harmonic transition-state theory on r2SCAN+rVV10//rev-vdW-DF2 run on surface step RhCl(PF3)2* + B* → Rh(PF3)2* + BCl* on the (100) face of rhodium (remark: the same calculation in rev-vdW-DF2 missed its lab check on barriers; a ligand is bound by another atom than usual; the barrier may be far too high, as the path may not begin at the reactant's lowest pose) finished: base-10 logarithm of the per-site reverse rate constant in s⁻¹ at 300 °C and unit coverages = 6.0
DFT-r2SCAN run on a-In-Ga-O (cation ratio In:Ga = 3:1), In atom (bonded to 5 O; 3.67 Å from the defect) at an O vacancy holding two H (charge +2; as one H on metal and a hydroxyl; the missing O was bonded to 4 In; nearest metals In at 2.2 Å, In at 2.2 Å, In at 2.2 Å, In at 2.7 Å and In at 3.8 Å) (remark: not checked against measurements; a learned potential made the glass; without the cell's charged background, about 0.2 eV higher per unit of positive charge; with the core hole its sign may differ) finished: In 1s binding energy shift in the initial-state approximation, relative to the In mean in the pristine film = 0.24 eV, initial-state In 1s core-level binding energy shift relative to the same atom in the defect-free structure = -0.02 eV
DFT-r2SCAN run on periclase (MgO), B–Ga complex (B_Mg–Ga_Mg), defect charge +2, Cs point symmetry finished: ⟨d(B–O)⟩ over 3 O neighbors of the defect B = 1.407 Å, net μ_spin = 0 μB
DD-r2SCAN run on zincblende GaAs, Ga–O complex (Ga_As–O_As), energetically preferred configuration in each charge state finished: charge-state -1 relaxation volume, Fermi level pinned to the valence band edge = -11.7 Å³, relaxation volume for q = -1, E_F at the CBM = -29.9 Å³, lowest (most negative or least positive) strain derivative of the formation energy among defect orientations, (001) biaxial tension, charge state -1, Fermi level at the valence band maximum = 47 meV/%, largest (most positive) strain derivative of the formation energy among defect orientations, (001) biaxial tension, charge state -1, Fermi level at the valence band maximum = 95 meV/%, strain derivative of the defect formation energy for uniaxial stress along [110] (tensile strain positive), charge state -1, E_F at the VBM, minimum over defect orientations = -15 meV/%, maximum strain derivative of the defect formation energy over orientations, uniaxial tension along [110], charge state -1, Fermi level at the VBM = 65 meV/%
r2SCAN+rVV10 run on bare zinc-blende ZnS(110), C atom (bonded to 2 H, O and C) of intact adsorbed EtOH, areal coverage of 0.82 per square nanometer finished: bonded C–H distance = 1.09 Å, bonded C–O distance = 1.45 Å, C–C bond length = 1.51 Å, vertical distance above the highest heavy atom of the adsorbate-free surface = 2.3 Å
HSE06-D3(BJ)//r2SCAN+rVV10 with a CCSD(T) cluster correction run on α-cristobalite SiO2(101) with 4.9 single silanols per nm², reaction O-AlMeCl* + N2H4 → O-AlCl(NHNH2)* + CH4 (co-reactant's ligand exchange; following O-H* + AlMe2Cl → O-AlMeCl* + CH4; the grafted Al is bonded to one O and one OH of the surface), 1.63 nm² cell (remark: r2SCAN+rVV10 missed its lab check on barriers; a lower path may exist) finished: E_act (adsorbed reactants → TS) = 1.52 eV, TS energy relative to isolated reactants = 0.25 eV, activation barrier for the reverse reaction, starting from the adsorbed products = 1.22 eV
LAK on r2SCAN geometries run on non-crystalline Ga2O3, O atom (bonded to 3 Ga at 1.84 to 1.94 Å), no defects, quench #6 (remark: such values missed their lab check; a learned potential made the glass) finished: C_Q (e²qQ/h) of ¹⁷O = 3.38 MHz
DFT (LDA) run on tetragonal (P42/nmc) phase of Hf0.5Zr0.5O2 doped with Sr on 6.25% of cation sites, with 3.12% of the O sites vacant for charge compensation, Hf15Zr15Sr2O62 SQS supercell, one configuration, matched to the polar phase's (001) plane at 0% biaxial strain, own lowest-energy orientation (remark: the same calculation in r2SCAN+rVV10 missed its lab check; the tetragonal cell is distorted, and is tetragonal only on average) finished: energy above the polar Pca2_1 film = -15.2 meV per formula unit
r2SCAN on HSE06 geometries run on baddeleyite-type HfO2, S–vacancy complex (S_O–V_Hf), charge -1, spin 1/2, on the O site with 3 Hf at a mean 2.08 Å, about C1 symmetry, nucleus: Hf with 7 O at 1.98 to 2.24 Å, 3.82 Å from the atom with the most spin (remark: this charge is never the stable one) finished: spin-up minus spin-down electron count in the atom's Voronoi cell = 0.010 electrons
DFT-HSE06 run on wurtzite AlN, N–N complex (N_i–N_i), charge -1, spin 1/2, about C1 symmetry, nucleus: N with 4 Al at 1.84 to 2.00 Å, 2.32 Å from the atom with the most spin finished: ¹⁴N principal hyperfine coupling constant (smallest in magnitude) = 21.1 MHz, intermediate-magnitude principal value of the ¹⁴N hyperfine tensor = 21.3 MHz, ¹⁴N hyperfine A-tensor eigenvalue with the largest absolute value = 36.9 MHz, core polarisation term of the ¹⁴N isotropic HFCC = -4.85 MHz
HISS run on Ga_Al substitutional defect near the Al2O3/Al0.25Ga0.75N(0001) interface, a-Al2O3/Al0.25Ga0.75N(0001) Ga-face, interface 1, 4.8 Å into the a-Al2O3, site bonded to 4 O (remark: one site in one model; a metastable level in HSE06; the same calculation in HSE06 missed its lab check) finished: E_t − E_v (-1/-2), Al0.25Ga0.75N = 3.91 eV
DFT-HSE06 run on HfZrO4 (Pc), Al–W complex (Al_Zr–W_Hf), polar orthorhombic phase, Hf and Zr in alternate (001) planes, charge +2, spin 1/2, about C1 symmetry, nucleus: O with 1 Al at 1.99 Å, 1 Zr at 2.06 Å and 1 Hf at 2.16 Å, 2.35 Å from the atom with the most spin finished: oxygen-17 hyperfine interaction tensor eigenvalue closest to zero = -7.09 MHz, ¹⁷O principal hyperfine coupling constant (middle by magnitude) = -7.76 MHz, ¹⁷O HFC principal value A_ii (greatest in magnitude) = -99.9 MHz, A_iso^core(¹⁷O) = 26.2 MHz